We ran LAK on r2SCAN geometries on a Zn atom (bonded to 4 O at 1.90 to 2.06 Å) in amorphous Ga-Zn oxide (Ga:Zn = 2:1) (defect-free, quenched sample 3) (remark: such values missed their lab check; a learned potential made the glass; the sign means little, as η is near 1) and found that its ⁶⁷Zn quadrupolar coupling constant C_Q is 19.5 MHz.
We ran r2SCAN+rVV10 with HSE06 band edges on an As_Se center in MgZnSe2 (P-4m2, No. 115) (ordered alloy) (remark: a charge may not be stable; an unsure finite-size correction; the host's gap may be too narrow; this method missed its lab check) and found that its (+2/+4) charge transition level above the VBM is 0.07 eV and its (+2/+4) charge transition level below the CBM is 2.87 eV.
When the transition state of the gas-phase protolysis Ru(CH2CHCH2)2(cod) + HI → Ru(CH2CHCH2)(cod)I + CH3CHCH2 (singlet path, step 2 of 2; cod: 1,5-cyclooctadiene) is calculated with ωB97X-D3(BJ), the Ru–C distance (bond broken in the reaction) is 2.19 Å, the Ru-C Mayer bond order (bond broken by the reaction) is 1.30, the H–I distance (bond broken in the reaction) is 2.92 Å, the H-I Mayer bond order (bond broken by the reaction) is 0.00, the r(Ru–I) for the bond made in the reaction is 4.05 Å and the Mayer bond index of the Ru-I bond that the reaction creates is 0.20.
When a Nb_Si center in CoSi2 (Fm-3m, No. 225) is calculated with PBEsol on r2SCAN geometries (remark: not checked against measurements), the dissolution energy of Nb with elemental bulk Nb and Si as reference states is 0.75 eV.
We ran r²SCAN on an O atom (bonded to 4 In; 3.57 Å from the defect) at an O vacancy holding one H (charge +1; as H on metal; the missing O was bonded to 4 In; nearest metals In at 2.0 Å, In at 2.5 Å, In at 2.6 Å, In at 3.4 Å and In at 4.2 Å) in amorphous indium gallium zinc oxide with an atomic ratio of In:Ga:Zn = 10:1:1 (remark: such values missed their lab check; a learned potential made the glass) and found that its ¹⁷O C_Q is -1.86 MHz and its η (EFG) is 0.84.
When a Zn_i center in beta-Si3N4 (neutral defects, 1 × 10²⁰ cm⁻³, directionally averaged) is calculated with r2SCAN + T-matrix and Boltzmann transport (remark: this method missed its lab check; this method makes the pure crystal's conductivity far too high; rough, as an atom is too loosely held to be harmonic), the κL (300 K, boundary MFP 20 nm) is 20.1 W/(m K), the κL (300 K, boundary MFP 100 nm) is 43.6 W/(m K) and the κL (300 K, boundary MFP 1000 nm) is 79.4 W/(m K).
We ran RPBE on Fe (Im-3m) (in tension along [110], other stresses relaxed) (remark: functionals differ widely for this metal; past the first instability in PBEsol) and found that its tensile Cauchy stress σ at a strain of 30% is 30.2 GPa, its tensile Cauchy stress σ at a strain of 32.5% is 30.4 GPa, its tensile Cauchy stress σ at a strain of 35% is 30.3 GPa, its tensile Cauchy stress σ at a strain of 37.5% is 29.9 GPa and its tensile Cauchy stress σ at a strain of 40% is 29.3 GPa.
We ran RPBE//rev-vdW-DF2 on the surface step chd* → cyclo[CH2CHCHCHCHCH]* + H* on the Mo(110) surface carrying 3.6 preadsorbed N(CH3)2 per nm² (1.12 nm² cell, chd: 1,3-cyclohexadiene) (remark: the layer rearranges into a higher form than its reference, and a lower one may exist) and found that its ETS(covered) − ETS(clean), both relative to the gas phase is 2.37 eV.
We ran LAK on r2SCAN geometries on an O atom (neighbours Zn at 1.94 Å (which has 4 O), Zn at 1.95 Å (4 O), In at 2.15 Å (4 O), In at 2.46 Å (6 O); 2.62 Å from the defect) at an O vacancy holding one H (charge -1; as H on metal; the missing O was bonded to 1 In, 1 Ga and 1 Zn; nearest metals Zn at 1.9 Å, Ga at 1.9 Å, In at 2.2 Å, Ga at 3.2 Å and In at 3.7 Å) in amorphous In-Ga-Zn oxide (In:Ga:Zn = 3:2:1) (remark: such values missed their lab check; a learned potential made the glass; metals trap two of the electrons, and in HSE06 such forms are almost never as stable as charge +1) and found that its ¹⁷O C_Q is 2.94 MHz and its η (EFG) is 0.24.
We ran rev-vdW-DF2 on the band of the bend of OH bonded to Si (the highest in wavenumber of 3 such; 2 modes per cell) at the reacting site after the step Ge-O-H* + HfCl4 → Ge-O-HfCl3* + HCl (earlier: GeCl4 binds at O-H and loses Cl as HCl, then H2O replaces the grafted group's Cl with OH, releasing HCl (three times)) on α-cristobalite SiO2(101) with 4.9 single silanols per nm² (1.6 nm² cell) (remark: not checked against measurements; the product may have lower forms) and found that its IR band intensity per simulation cell (electric field along the surface normal) is 26 km/mol.
When the (N_O–Zn_In) defect complex in c-In2O3 (charge +1, spin 1/2, on the In site with 6 O at a mean 2.19 Å, about C1 symmetry, nucleus: Zn with 5 O at 2.02 to 2.15 Å, part of the defect, 2.34 Å from the atom with the most spin) is calculated with PBEsol on HSE06 geometries (remark: the isotropic part lacks core polarization), the isotropic hyperfine coupling constant of ⁶⁷Zn is -14.1 MHz and the ⁶⁷Zn dipolar hyperfine coupling T (A∥ = a_iso + 2T) is -2.95 MHz.
We ran r2SCAN+rVV10 on rescaled r2SCAN geometries on the V_Ti–Ar complex in TiSi2 (Fddd, No. 70) (4 Ti and 10 Si around Ar, with one Si hop giving V_Si + Si_Ti) (remark: not checked against measurements; the small cell strains the interstitial, raising its energy) and found that its interstitial Ar–vacancy binding energy without zero-point correction (positive = attractive) is 3.07 eV and its Ar–vacancy binding energy (relative to interstitial Ar, positive for attraction, with r2SCAN ZPE correction) is 3.07 eV.
We ran ωB97M-V//ωB97X-D3(BJ) on the gas-phase protolysis Rh(EtCp)(CO)2 + HBr → RhBr(CO)2 + EtCpH (EtCpH: 1-ethylcyclopentadiene) and found that its ratio of the Eckart tunneling-corrected to the uncorrected rate constant for the highest TS at 100 °C is 1, its ratio of the Eckart tunneling-corrected to the uncorrected rate constant for the highest TS at 200 °C is 1, its ratio of the Eckart tunneling-corrected to the uncorrected rate constant for the highest TS at 300 °C is 1 and its ratio of the Eckart tunneling-corrected to the uncorrected rate constant for the highest TS at 400 °C is 1.
When a Pd_Sc center in ScAl7N8 (Cm, No. 8) (ordered alloy) is calculated with r2SCAN with HSE06 band edges (remark: less sure for a partly filled d or f shell; an unsure finite-size correction; the host's gap may be too narrow), the (−3/−2) charge transition level above the VBM is 4.46 eV and the (−3/−2) charge transition level below the CBM is 0.89 eV.
We ran DD-r2SCAN on the (Ga_Ge–F_i) defect complex in diamond-cubic Ge (Fd-3m, No. 227) (ground-state structure at each charge state q) and found that its Ω_rel at q = 0 is 16.9 Å3, its minimum dE_f/dε over defect orientations for biaxial tensile strain in the (001) plane, charge state 0 is -102 meV/%, its max. slope of formation energy vs. (001) biaxial tensile strain across orientational variants of the defect, charge 0 is -101 meV/%, its rate of change of the formation energy with uniaxial-stress tensile strain along [110], q = 0, lowest value over orientations is -82 meV/% and its rate of change of the formation energy with uniaxial-stress tensile strain along [110], q = 0, highest value over orientations is -18 meV/%.
We ran HSE06 on the (V_Al–H_i) defect complex in theta-Al2O3 (C2/m, No. 12) (charge 0, spin 1, on the Al site with 4 O at a mean 1.77 Å, about C1 symmetry, nucleus: O with 4 Al at 1.80 to 2.03 Å, 2.64 Å from the atom with the most spin) and found that its p-projected spin magnetization within the atom's PAW sphere is 0.026 electrons.